Calculated properties

non-crystalline Ga-Zn oxide of metal composition Ga:Zn = 1:1, O atom (bonded to 2 Ga and 2 Zn at 1.90 to 2.27 Å), defect-free, quenched sample 7 by LAK on r2SCAN geometries (remark: such values missed their lab check; a learned potential made the glass) => ¹⁷O quadrupolar coupling constant C_Q -3.23 MHz
excess oxygen atom in a-W$_{50}$Si$_{20}$N$_{30}$, in one cell, at the highest saddle of the easiest endless path, with nearby atoms W 1.90, W 2.00, W 2.08 Å away, without zero-point energy by PBEsol on rescaled r2SCAN geometries (remark: not checked against measurements; an unconverged hop may be higher; for H in metallic glasses such barriers are mostly above the measured ones; a learned potential made the glass) => activation energy of permeability (per atom, from triplet-state O$_2$ gas) -0.86 eV, activation barrier for diffusion 2.78 eV
freestanding HfO$_2$ membrane with ($\bar{1}$11) faces and 6 cation layers, derived from the monoclinic P21/c polymorph, with 2 H2O taken up on each face, doped with 2 N for O and 1 O vacancy per 44 Å² cell, dopants in the second cation layer by r2SCAN+rVV10 (remark: not checked against measurements) => mean Δ bond vector, doped vs undoped, in cation layer 1 from the dopant-side face 0.15 Å, mean Δ bond vector, doped vs undoped, in cation layer 2 from the dopant-side face 0.43 Å, mean Δ bond vector, doped vs undoped, in cation layer 3 from the dopant-side face 0.03 Å, mean Δ bond vector, doped vs undoped, in cation layer 4 from the dopant-side face 0.01 Å, mean Δ bond vector, doped vs undoped, in cation layer 5 from the dopant-side face 0.00 Å, mean Δ bond vector, doped vs undoped, in cation layer 6 from the dopant-side face 0.00 Å
non-crystalline In–Ga–Zn oxide with [In]:[Ga]:[Zn] = 2:1:3, H atom (of a hydroxyl; nearest O at 1.010 and 1.61 Å; its O has Zn at 2.03 Å (which has 3 O), Zn at 2.10 Å (3 O), Zn at 2.10 Å (4 O)) at interstitial H (charge -1; as a hydroxyl; nearest metals Zn at 2.5 Å, Ga at 2.7 Å, Zn at 2.7 Å, In at 2.9 Å and In at 2.9 Å) by HSE06 on r2SCAN geometries (remark: such values missed their lab check, which had only other elements; a learned potential made the glass; it may ionize in a larger cell; metals trap two of the electrons, and in HSE06 such forms are almost never as stable as charge +1; includes a lasting rearrangement of the glass) => C_Q (e²qQ/h) of ²H 0.174 MHz, asymmetry η$_Q$ of the quadrupole coupling tensor 0.03
an N vacancy with added F near the interface of Si3N4 on Si(001), 2.1 Å into the amorphous Si3N4 from interface 1 by DFT-HSE06 (remark: one site in one model) => net spin moment, q = -1 1 μB, shortest interatomic distance from the F atom to a bonded neighbour, Si, charge state -1 1.615 Å, IAO partial charge on F (charge state -1) -0.53 e, largest atomic Hirshfeld spin population, on Si, charge state -1 0.54 μB
non-crystalline In-Ga oxide of metal composition In:Ga = 2:1, In atom (bonded to 6 O; 2.93 Å from the defect) at interstitial H (charge +1; as a hydroxyl; nearest metals In at 2.5 Å, Ga at 2.6 Å, In at 2.6 Å, Ga at 2.8 Å and In at 2.8 Å) by DFT-r2SCAN (remark: not checked against measurements; a learned potential made the glass; without the cell's charged background, about 0.2 eV higher per unit of positive charge; with the core hole its sign may differ) => In 1s BE shift (initial state only) vs. mean In BE of the defect-free film -0.26 eV, initial-state contribution to the In 1s binding energy shift, referenced to the same atom with no defect present 0.02 eV
gas-phase abstraction MoH2(EtCp)2 + OH → MoH2(cyclo[C(CH2CH2)CHCHCHCH])(EtCp) + H2O by r2SCAN-D4//ωB97X-D3(BJ) (remark: the same calculation in ωB97M-V missed its lab check on transition metals' reaction enthalpies) => Δ$_r$H(298 K) -74.4 kJ/mol
Ge substituting for Al at the Σ5 (310)[001] symmetric tilt grain boundary in θ-CuAl$_2$, substituting for Al 2.2 Å from the boundary plane, one solute atom per 0.91 nm² by DFT-r2SCAN (remark: not checked against measurements) => solute segregation energy, referenced to a substitutional site in bulk CuAl$_2$ (negative values favour segregation) 0.04 eV
Ru (P6$_3$/mmc, no. 194), W randomly substituted for Ru, 3.1 per 100 lattice sites, atoms at rest, averaged over directions by LDA + Kubo-Greenwood on PBEsol geometries => ρ$_0$ 4.4 μΩ·cm, concentration-normalised residual resistivity of the defects 1.4 μΩ cm per % of sites
HfZrO$_4$ (Pc, no. 7), complex formed by an Y-on-Zr substitution and an Al-on-Hf substitution (YZr–AlHf), polar orthorhombic phase, Hf and Zr in alternate (001) planes, charge -1, spin 1/2, about C1 symmetry, nucleus: Hf with 7 O at 2.03 to 2.28 Å, 4.63 Å from the atom with the most spin by PBEsol on HSE06 geometries (remark: this charge is never the stable one; the isotropic part lacks core polarization) => isotropic hyperfine coupling constant of ¹⁷⁷Hf 3.17 MHz, ¹⁷⁷Hf anisotropic hyperfine parameter b (A∥ = a + 2b) 1.00 MHz
glassy In$_2$O$_3$, O atom (bonded to 4 In at 2.18 to 2.20 Å), defect-free, quenched sample 6 by r2SCAN with semicore states (remark: such values missed their lab check; a learned potential made the glass) => ¹⁷O quadrupolar coupling constant C_Q 3.46 MHz
Ti$_2$N (P4$_2$/mnm, no. 136), vacancy-assisted Sb migration, on Ti's site, paired with a vacancy of Ti by RPBE on r2SCAN geometries (remark: not checked against measurements; activation energies built on it missed their lab check) => 3D migration barrier 2.57 eV, energy of the highest solute–vacancy exchange transition state above the lowest-energy solute–vacancy pair 2.02 eV